Within r2SCAN, a (110) film of Yb2Si2O7 (about 11 Å thick, with Se for the outermost O) (remark: 4f levels left out) is found to have a conduction band minimum below the vacuum level of 2.99 eV. Within r2SCAN, a sheet of Mo2Te2SeS (remark: doubtful) is found to have a conduction band minimum below the vacuum level of 4.01 eV. the monoclinic Sr2CaIn2As4(110) surface [C2/m] (8.1 Å thin film) was studied in HSE06, where its conduction band minimum below the vacuum level equals 3.86 eV. Within PBEsol, the (110) surface of SrYAgSSe2 [Cmcm] (11.8 Å film) is found to have a conduction band minimum below the vacuum level of 3.47 eV. the monoclinic Ca3Ag2F8(100) surface [P2/m] (6.7 Å thin film) was studied in PBEsol, where its conduction band minimum below the vacuum level equals 3.73 eV. The (100) surface of NaLiSeO4 [I-4] (10.5 Å film) was studied in r2SCAN, where its conduction band minimum below the vacuum level equals 3.15 eV. the monoclinic BaWN3(010) surface [C2/m] (7.7 Å thin film) was studied in r2SCAN, where its conduction band minimum below the vacuum level equals 1.75 eV. the orthorhombic Ba4BiI5(100) surface [Immm] (10.3 Å thin film) was studied in r2SCAN, where its conduction band minimum below the vacuum level equals 2.16 eV. Within HISS, a (100)-oriented film of CaMgSb2 (thickness ≈ 9 Å, indexed as {100} in the underlying tetragonal cell, Zn substituted for the outermost Mg) is found to have a conduction band minimum below the vacuum level of 3.90 eV. The (010) surface of PbN3Br [Pnma] (4.2 Å film) was studied in r2SCAN+rVV10, where its conduction band minimum below the vacuum level equals 3.18 eV. The (110) surface plane of tetragonal lithium metaaluminate (LiAlO2) [I41/amd] (5.5 Å thin film) was studied in SCAN+rVV10, where its conduction band minimum below the vacuum level equals 1.84 eV. Within HISS, the (010) surface plane of orthorhombic tellurium dioxide (TeO2) [Ima2] (13.1 Å thin film) is found to have a conduction band minimum below the vacuum level of 3.74 eV.